Task: estimate the DFT-HSE06 result for Cd<sub>2</sub>BeTe<sub>3</sub> (space group P2<sub>1</sub>/c, monoclinic).
Answer: calculated energy band gap 2.32 eV

Q: What does r²SCAN+rVV10 give for Hg<sub>2</sub>Br<sub>3</sub>F (space group C2/m, monoclinic)?
A: The separation between the STH level and the top of the valence band is 1.84 eV and the E<sub>ST</sub>(h⁺) is 0.57 eV.